crystal  symmetry  case  theory  remark  result  measured
ordered In0.5Al0.5N  #156  -  LDA  -  elastic stiffness c13 98.99 GPa; elastic stiffness c33 351.7 GPa; elastic stiffness c44 65.36 GPa; isotropic Poisson ratio (VRH) 0.295; Vickers hardness predicted by an empirical model 12.00 GPa; polycrystalline longitudinal elastic wave velocity v_l 7.009 km/s  -
AuPt  #166  under biaxial strain of +1.6% in the (0001) plane, other dimensions fixed  optB88-vdW  -  near-Fermi-level density of states (DOS, window half-width ≈ 0.2 eV) 0.626 states/eV per atom; average Fermi velocity 5.999 10⁵ m/s  -
CoLu2O6Ti  #225  -  PET-OMat-S (machine-learned potential)  -  V/N 11.2 Å3/atom  -
Ga6N8SiZn  #111  sheared by +3.6% between the [110] and [001] axes  GFN1-xTB (tight binding)  -  strain energy per atom 3.060 meV atom⁻¹; shear stress 2.134 GPa  -
ordered W0.5Mo0.5O3  #65  at 15 GPa  PET-OMat-S (machine-learned potential)  -  V/N 14.2 Å3/atom  -
CoFeNiPt  #47  +2% [010] uniaxial strain, lateral dimensions fixed  LDA  -  near-Fermi-level density of states (DOS, window half-width ≈ 0.2 eV) 0.754 states/eV per atom; spin polarization near the Fermi level -37.70 %; maximum local spin moment 2.842 Bohr magnetons; strain energy per atom 4.548 meV atom⁻¹; σ (uniaxial, tension positive) 6.369 GPa  -
CoNiPdPt  #6  ε_biax = -1% in the (001) plane  PET-OMat-S (machine-learned potential)  -  V/N 13.2 Å3/atom  -
alpha-O3W  #129  -  LDA  -  VRH shear modulus G 105.8 GPa; Young's modulus (Voigt–Reuss–Hill average) 271.8 GPa; ΔE (vs. P6/mmm phase) -18.08 meV atom⁻¹; isotropic Poisson ratio (VRH) 0.285; polycrystalline longitudinal elastic wave velocity v_l 7.068 km/s  -
ordered In0.8Ga0.2As  #44  -  PBE+D3  doubtful: it includes the strain energy of another functional's geometry  formation energy per atom -0.26 eV/atom  -
CCr4N4Ti  #156  -  SevenNet-l3i5 (machine-learned potential)  -  lowest optical phonon frequency at Γ (imaginary shown as negative) 97.86 cm-1  -
CeLaSb2Te2  #99  -  PET-OMat-S (machine-learned potential)  -  VRH shear modulus G 31.90 GPa; Young's modulus (Voigt–Reuss–Hill average) 79.38 GPa; elastic stiffness c11 95.76 GPa; elastic stiffness c12 48.93 GPa; elastic stiffness c13 24.96 GPa; elastic stiffness c33 82.82 GPa  -
O6SrZr3  #155  -  MACE-MPA-0+D3(BJ) (machine-learned potential)  -  V/N 13.3 Å3/atom  -
cubic perovskite Br3CsPb  -  ε_biax = -1.5% in the (111) plane  PET-OMat-S (machine-learned potential)  without LO-TO splitting  highest Γ-point phonon frequency 81 cm-1  -
AlBi2FeO6  #148  ε_biax = +1% in the (0001) plane  SevenNet-l3i5 (machine-learned potential)  -  V/N 12.1 Å3/atom  -
GeSb2Te4  #166  uniaxial strain ε = -0.75% along [1-100]  PBEsol  -  cell parameter along the c axis 38.91 Å; mass density 6.804 g/cm³; ⟨d_NN⟩ 2.971 Å; shortest Te–X distance (X in the first shell) 2.930 Å; distance from Te to its farthest first-shell neighbor 3.244 Å; mean lateral strain ε_lat 0.278 %  unstrained GeSb2Te4 (stable, layered, R-3m): density 6.467 g/cm³ (calculated from lattice parameters); unstrained GeSb2Te4 (trigonal, R-3m): a = 4.25, c = 41 Å
Ge8Lu4Pd  #25  -  PBEsol  -  V/N 19.0 Å3/atom  -
Hf2O6SnSr  #38  -  PBE  -  length of lattice vector a 8.280 Å; b-axis length 5.863 Å; cell parameter along the c axis 5.986 Å; mass density 7.535 g/cm³; ⟨d_NN⟩ 2.116 Å  -
Ba2SbNbS6  P-3m1  -  PET-MAD-S 1.6 (machine-learned potential)  -  elastic stiffness c11 66.25 GPa; elastic stiffness c12 24.49 GPa; elastic stiffness c13 6.92 GPa; elastic stiffness c33 49.83 GPa; elastic stiffness c44 -7.74 GPa  -
InLi2Mg  #225  -  LDA  -  V/N 17.3 Å3/atom  -
Mo2N6NbZr3  #8  -  PET-MAD-S 1.6 (machine-learned potential)  -  V/N 11.5 Å3/atom  -
HfMoO5  #107  at 5 GPa  PBEsol  -  V/N 18.3 Å3/atom  -
BiNa2O6Ta  #225  at 12 GPa  PBEsol  -  length of lattice vector a 7.896 Å; mass density 7.176 g/cm³; ⟨d_NN⟩ 2.112 Å; average Bi-site bond length (6 nearest neighbors) 2.017 Å  -
Bi2Te4Zn  -  2D sheet, biaxial strain ε_∥ = +2.4%  HSE06@PBE  -  electron affinity χ 4.43 eV  -
MoNbPt6  #187  -  r2SCAN  -  formation energy per atom -0.48 eV/atom  -
GeSc2Te4  -  2D sheet, uniaxial strain of +1.6% parallel to the shortest primitive vector  WC  doubtful  electron effective mass m* 0.40 m₀  -
Sb2Te3  -  2D sheet  PET-OMAD-S+D3(BJ) (machine-learned potential)  without LO-TO splitting  highest Γ-point phonon frequency 184 cm-1  -
AsGa2InSb2  #156  at 6 GPa  PBEsol  doubtful: the gap is so narrow that the bands may be inverted  hole effective mass (harmonic mean over directions) 0.061 m₀  -
fluorite TiO2  Fm-3m  -  r2SCAN  -  formation energy per atom -3.07 eV/atom  TiO2 (phase not stated): formation enthalpy -944.7 kJ/mol (298 K)
tetragonal perovskite BaO3Ti  -  under biaxial strain of +3% in the (100) plane, other dimensions fixed  LAK  -  hole effective mass (harmonic mean over directions) 1.317 m₀; strain energy per atom 17.74 meV atom⁻¹; mean in-plane stress σ_∥ (positive = tensile) 6.962 GPa  -
CaLa4HgSe8  I-4  -  HSE03  -  calculated minimum direct band gap 1.004 eV  -
ordered PtPdGe0.5Si1.5  #6  -  PET-OMat-S (machine-learned potential)  -  formation energy per atom -0.56 eV/atom  -
ordered Mg0.25Cd0.5Zn0.25Te  #82  ε_biax = -0.5% in the (001) plane  HSE06@PBE  -  calculated band gap E_g 1.82 eV  -